First-principles data

1. a free-standing (111) film of 5 cation layers cut from monoclinic (P21/c) HfO2, with 1 × (3 O replaced by 2 N) on each face per 49 Å² cell: r²SCAN+rVV10 (remark: not checked against measurements) effective coordination number (ECoN) of cation layer 1, counted from the surface (average of the two surfaces) 5.3, effective coordination number (ECoN) of cation layer 2, counted from the surface (average of the two surfaces) 6.6, effective coordination number (ECoN) of cation layer 3, counted from the surface (average of the two surfaces) 6.7
2. unsupported 8-cation-layer Hf0.5Zr0.5O2 (-101) slab cleaved from the monoclinic P21/c phase, alternating Hf and Zr planes, 2 H2O adsorbed per 35 Å² cell on each surface: r²SCAN+rVV10 (remark: not checked against measurements) effective coordination number (ECoN) of cation layer 1, counted from the surface (average of the two surfaces) 6.2, effective coordination number (ECoN) of cation layer 2, counted from the surface (average of the two surfaces) 6.8, effective coordination number (ECoN) of cation layer 3, counted from the surface (average of the two surfaces) 6.7, effective coordination number (ECoN) of cation layer 4, counted from the surface (average of the two surfaces) 6.8